DFT results

- K₂Te₃O₇ (001) surface in No. 2: DFT-r2SCAN surface energy γ 0.2 J/m^2
- Cs₃GeTe₃ (010) surface in No. 15: DFT-r2SCAN surface energy γ 0.2 J/m^2
- iridium pernitride (IrN₂) in No. 14, (001) slab: DFT-r2SCAN surface energy γ 1.8 J/m^2
- RbV3O8 in P21/m, (10-2) surface: DFT-r2SCAN surface energy γ 0.3 J/m^2
- PmMg in Pm-3m, (100) surface: DFT-r2SCAN surface energy γ 1.0 J/m^2
- Sr₂AgIn₃ intermetallic in No. 156, (01-13) slab: DFT-r2SCAN surface energy γ 0.6 J/m^2
- zirconium cobalt carbide (Zr₂Co₆C) in No. 225, (211) slab: DFT-r2SCAN surface energy γ 2.4 J/m^2
- V5C2 in C2/m, (111) surface: DFT-r2SCAN surface energy γ 3.0 J/m^2
- niobium molybdenum boride (NbMoB) in No. 63, (130) slab: DFT-r2SCAN surface energy γ 3.5 J/m^2
- lanthanum platinum silicide (LaPt₂Si₂) in No. 129, (113) slab: DFT-r2SCAN surface energy γ 1.4 J/m^2
- TaMn3 in P3m1, (10-12) surface: DFT-r2SCAN surface energy γ 2.5 J/m^2
- Al₈GeO₁₄ (110) surface in No. 26: DFT-r2SCAN surface energy γ 1.9 J/m^2
- potassium calcium bismuth chloride (KCaBiCl₆) in No. 163, (10-12) slab: DFT-r2SCAN surface energy γ 0.2 J/m^2
- cerium scandium oxide (Ce₆ScO₁₂) in No. 148, (10-10) slab: DFT-r2SCAN surface energy γ 1.0 J/m^2
- SnBeAsP (100) surface in No. 9: DFT-r2SCAN (remark: may be polar) surface energy γ 0.9 J/m^2
- PbCdGeAsP (100) surface in No. 1: DFT-r2SCAN surface energy γ 0.4 J/m^2
- Dy4MgS7 in C2/m, (001) surface: r2SCAN+rVV10 surface energy γ 0.8 J/m^2
- SmSbS (201) surface in No. 129: DFT-r2SCAN surface energy γ 0.6 J/m^2
- ScTiGe4 in Amm2, (102) surface: DFT-r2SCAN surface energy γ 1.1 J/m^2
- LaMn₂Ni₃ intermetallic in No. 191, (10-10) slab: DFT-r2SCAN surface energy γ 1.5 J/m^2
- Al₂SiTe (211) surface in No. 122: r2SCAN+rVV10 surface energy γ 0.9 J/m^2
- VCo intermetallic in No. 221, (211) slab: DFT-r2SCAN surface energy γ 3.0 J/m^2
- IrSbSe₄ (001) surface in No. 14: r2SCAN+rVV10 surface energy γ 0.3 J/m^2
- SrNiIn₄ intermetallic in No. 63, (100) slab, NSP calculation: DFT-PBEsol surface energy γ 0.9 J/m^2
- B20 cobalt monosilicide (100) surface in No. 198, NSP calculation: DFT-r2SCAN surface energy γ 2.1 J/m^2
- thorium cobalt germanide (ThCo₂Ge₂) in No. 139, (001) slab: DFT-r2SCAN surface energy γ 1.5 J/m^2
- Sr₂CuGa₇ intermetallic in No. 99, (112) slab: DFT-r2SCAN surface energy γ 0.8 J/m^2
- barium yttrium oxide (Ba₃Y₄O₉) in No. 146, (02-27) slab: DFT-r2SCAN surface energy γ 1.0 J/m^2
- Li₂Ca₂Cu₁₅ intermetallic in No. 166, (11-23) slab: DFT-r2SCAN surface energy γ 1.3 J/m^2
- thallium mercury telluride (Tl₅Hg₂Te₅) in No. 12, (101) slab: r2SCAN+rVV10 surface energy γ 0.3 J/m^2
- Cu3AsSe2S2 in C2, (30-1) surface: DFT-r2SCAN surface energy γ 0.3 J/m^2
- Ba₅Nb₂O₁₁ (001) surface in No. 15: DFT-r2SCAN (remark: may be polar) surface energy γ 1.1 J/m^2